Computed values

V2O11Se3 (space group P2_1/c, monoclinic) by r²SCAN shifted to the HSE06 gap => refractive index at 589 nm (perpendicular to the bc plane) 2.14, refractive index at 589 nm (along c) 2.18, refractive index at 589 nm (along b) 2.21
NaLiPo (space group Pnma) by r²SCAN+rVV10 shifted to the HSE06 gap => refractive index at 589 nm (along a) 2.82, refractive index at 589 nm (along b) 2.81, refractive index at 589 nm (along c) 2.82
BaTa(BF4)F6 (space group P2/c) by r²SCAN shifted to the HSE06 gap => refractive index at 589 nm (at 9° from a) 1.43, refractive index at 589 nm (at 4° from b) 1.43, refractive index at 589 nm (nearly perpendicular to the ab plane) 1.44
Fe2Cs4S5 (space group P-1, triclinic) by r²SCAN+rVV10 shifted to the HSE06 gap => refractive index at 589 nm (at 39° from b) 2.12, refractive index at 589 nm (at 33° from a) 2.17, refractive index at 589 nm (at 40° from c) 2.38
CrAl2F9 (space group P-3m1, trigonal) by r²SCAN+U shifted to the HSE06 gap => refractive index at 589 nm (across c) 1.40, refractive index at 589 nm (along c) 1.41
TmDy3Li4S8 (space group R-3m, rhombohedral) by r²SCAN shifted to the HSE06 gap => refractive index at 589 nm (across c) 2.48, refractive index at 589 nm (along c) 2.37
Sn2TlNa2Cl7 (space group Imm2, orthorhombic) by r²SCAN+rVV10 shifted to the HSE06 gap => refractive index at 589 nm (along a) 2.36, refractive index at 589 nm (along b) 2.08, refractive index at 589 nm (along c) 2.15
PdCoSr2O6 (space group P-1, triclinic) by r²SCAN+U shifted to the HSE06 gap => refractive index at 589 nm (at 43° from a) 2.40, refractive index at 589 nm (at 14° from b) 2.75, refractive index at 589 nm (nearly perpendicular to the ab plane) 3.27
Cs2RbAmF6 (space group R-3m) by r²SCAN shifted to the HSE06 gap => refractive index at 589 nm (across c) 1.45, refractive index at 589 nm (along c) 1.44
Pb(SeH)I (space group P63mc) by r²SCAN+rVV10 shifted to the HSE06 gap => refractive index at 589 nm (across c) 2.73, refractive index at 589 nm (along c) 2.48
Si6O7Cl10 (space group P2_1/m, monoclinic) by r²SCAN+rVV10 shifted to the HSE06 gap => refractive index at 589 nm (at 15° from c) 1.59, refractive index at 589 nm (along b) 1.60, refractive index at 589 nm (at 24° from a) 1.67
MnP4O11 (space group P21/c) by r²SCAN+U shifted to the HSE06 gap => refractive index at 589 nm (nearly perpendicular to the bc plane) 1.55, refractive index at 589 nm (along b) 1.57, refractive index at 589 nm (at 3° from c) 1.58